C7H10O5 (space group P2_1, #4), at 3 GPa; rVV10; computed minimum direct energy gap 4.208 eV
ordered Ge0.8Si0.2C (space group Cm, #8), +1.5% uniaxial strain along [010]; PBEsol (remark: doubtful); density of states within about 0.2 eV of the Fermi energy 0.124 states/eV per atom
Ti2Pt3 (space group Cmcm, #63); r2SCAN; lattice constant a 14.20 angstrom; lattice parameter b 4.751 angstrom; cell length c 4.634 angstrom; density ρ 14.47 g/cm³; mean nearest-neighbour distance 2.640 angstrom; shortest Pt–neighbor distance in the first coordination shell 2.617 angstrom
C8H9N3O2S2 (space group P-1, #2); HSE06+D3(BJ); computed minimum direct energy gap 3.593 eV; Hill-averaged shear modulus GH 5.97 GPa; VRH Young's modulus 15.51 GPa; VRH Poisson's ratio 0.299